Simulation summary

According to GGA-PBEsol, Na_C in 3C-SiC (space group F-43m, No. 216) (charge state +3, Na relaxed off-center) (remark: from a small supercell, whose images affect the defect strongly) has a Na–Si distance for the 3 nearest Si atoms among the neighbors of Na and of its initial site of 2.35 angstrom, a Na–C distance for the 2 nearest C atoms among the neighbors of Na and of its initial site of 2.40 angstrom, a Na–C distance for the 3rd nearest C atom among the neighbors of Na and of its initial site of 2.42 angstrom and a d(Na–Si) for the 4th closest Si atom among the neighbours of Na and of its initial site of 2.87 angstrom.